| compound | space group | functional | result |
|---|---|---|---|
| monoclinic K2Cu2NpS4 | C2/m | DFT-r2SCAN | calculated smallest direct band-gap energy E_g,dir 0.72 eV; calculated SOC-corrected band gap 0.51 eV |
| monoclinic Na3V(BO3)(PO4) | P21/m | DFT-HSE06 | calculated smallest direct band-gap energy E_g,dir 3.36 eV |
| triclinic CrTi5(PO4)6 | P1 | r2SCAN+U | calculated smallest direct band-gap energy E_g,dir 0.62 eV |
| monoclinic CaLaPuN3 | P21/m | DFT-HSE06 | calculated smallest direct band-gap energy E_g,dir 1.31 eV |
| monoclinic (C2H10N2)Br2 | C2/m | r2SCAN+rVV10 | calculated smallest direct band-gap energy E_g,dir 5.17 eV |
| orthorhombic magnesium hydride (MgH2) | Pbca | DFT-HSE06 | calculated smallest direct band-gap energy E_g,dir 2.95 eV; calculated SOC-corrected band gap 2.95 eV |
| SrCu2Te2 | P-3m1 | DFT-HSE06 | calculated smallest direct band-gap energy E_g,dir 2.00 eV; calculated SOC-corrected band gap 1.52 eV; calculated direct band gap with SOC 1.78 eV |
| SrAg2BiF8 | P-1 | DFT-HSE06 | calculated smallest direct band-gap energy E_g,dir 0.16 eV |
| NaCa2InCl8 | P2/m | DFT-HSE06 | calculated smallest direct band-gap energy E_g,dir 4.84 eV; calculated SOC-corrected band gap 4.77 eV |
| monoclinic PSe | C2/m | DFT-HSE06 | calculated smallest direct band-gap energy E_g,dir 2.24 eV; calculated SOC-corrected band gap 1.81 eV |
| rhombohedral CsReF6 | R-3 | DFT-HSE06 | calculated smallest direct band-gap energy E_g,dir 2.01 eV |
| trigonal LiPF | P-3m1 | DFT-HSE06 | calculated smallest direct band-gap energy E_g,dir 3.03 eV; calculated SOC-corrected band gap 2.74 eV |
| hexagonal LiSrP | P-6m2 | DFT-HSE06 | calculated smallest direct band-gap energy E_g,dir 1.76 eV; calculated SOC-corrected band gap 1.42 eV |
| RbCuPuCl5 | C2/c | DFT-HSE06 | calculated smallest direct band-gap energy E_g,dir 2.89 eV |
| Ba3SbP | Cmmm | r2SCAN+rVV10 | calculated smallest direct band-gap energy E_g,dir 0.08 eV; calculated SOC-corrected band gap 0.00 eV |
| ScNpO4 | Cmmm | DFT-HSE06 | calculated smallest direct band-gap energy E_g,dir 3.27 eV |